Simulation summary

r2SCAN predicts that Pb<sub>3</sub>Si<sub>5</sub> (Pmm2) has a longest Si bond length in the first coordination shell of 2.666 Å. PBEsol gives HfTiSi2 (Cmmm) (at 5 GPa) a longest Si bond length in the first coordination shell of 2.926 Å and a relative volume variation of -3.492 %. PBE gives TiSi<sub>2</sub>O<sub>6</sub> (C222) a longest Si bond length in the first coordination shell of 1.642 Å. PBEsol gives Hf3Co4Ni2Si6 (F222) (+1% biaxial strain in the (001) plane) a longest Si bond length in the first coordination shell of 2.332 Å and a (001) out-of-plane strain of -0.695 %. PBEsol predicts that Sn<sub>2</sub>GeSiO<sub>8</sub> (Cmmm) (uniaxial strain ∥ [010]: -1%) has a longest Si bond length in the first coordination shell of 1.845 Å and a mean strain normal to the load axis of 0.089 %. PBEsol gives thortveitite-type Sc<sub>2</sub>Si<sub>2</sub>O<sub>7</sub> (biaxially strained by +1% in the (001) plane) a longest Si bond length in the first coordination shell of 1.644 Å and a (001) out-of-plane strain of -1.022 %. r2SCAN predicts that TiZr<sub>2</sub>Ta<sub>5</sub>Si<sub>4</sub> (Cmm2) (uniaxial strain ∥ [010]: -3%) has a longest Si bond length in the first coordination shell of 2.684 Å and a mean strain normal to the load axis of 0.754 %. PBEsol gives Ti<sub>2</sub>SiGeN<sub>4</sub>O<sub>2</sub> (P1) a longest Si bond length in the first coordination shell of 1.750 Å. PBEsol gives Si (C2/m) (uniaxial strain ∥ [100]: +2.4%) a longest Si bond length in the first coordination shell of 2.429 Å and a mean strain normal to the load axis of -0.517 %. PBE gives orthorhombic PtSi (biaxially strained by -2.4% in the (001) plane) a longest Si bond length in the first coordination shell of 2.816 Å and a (001) out-of-plane strain of 2.396 %. rVV10 gives Si<sub>2</sub>CGe (Cm) (biaxially strained by -0.5% in the (001) plane) a longest Si bond length in the first coordination shell of 2.503 Å and a (001) out-of-plane strain of 2.334 %. PBE gives MnP-type NiSi a longest Si bond length in the first coordination shell of 2.680 Å. PBE predicts that PdNi7Si8 (Pm) (+1% biaxial strain in the (010) plane) has a longest Si bond length in the first coordination shell of 2.778 Å and a (010) out-of-plane strain of -1.712 %. r2SCAN gives W3MoGe2Si6 (C2/m) (-2% biaxial strain in the (100) plane) a longest Si bond length in the first coordination shell of 2.667 Å and a (100) out-of-plane strain of 0.735 %. PBE predicts that SnSiO<sub>4</sub> (P2<sub>1</sub>) (biaxially strained by -1.6% in the (100) plane) has a longest Si bond length in the first coordination shell of 1.642 Å and a (100) out-of-plane strain of 1.338 %. PBE gives orthorhombic tridymite (SiO<sub>2</sub>) (C222<sub>1</sub>) (uniaxial strain ∥ [100]: +0.75%) a longest Si bond length in the first coordination shell of 1.637 Å and a mean strain normal to the load axis of 0.105 %.